First-principles data

- InGa2Cl7 (Pna21): r2SCAN+rVV10 linear pressure coefficient of Eg -221 meV/GPa, computed hydrostatic deformation potential of the gap (dE_g/dlnV) 3.04 eV, computed volume deformation potential of the minimum direct band gap 3.12 eV, bulk modulus −V(∂P/∂V) 13.7 GPa
- Ga2Sc2Y (P4/mbm): r2SCAN reflectance at 450 nm 45 %, reflectance at 550 nm 49 %, reflectance at 633 nm 55 %, reflectance at 650 nm 56 %
- Fe2Ga9La3 (Immm): r2SCAN electric field gradient Vzz at Fe -4.01 ×10²¹ V/m², electric field gradient asymmetry η at the iron nucleus 0.32
- BBa2PPd6 (R-3m): r2SCAN 3p-projected electron count per P site in the occupied bands 4.0, mean energy of the filled phosphorus 3p states measured from the Fermi level -3.68 eV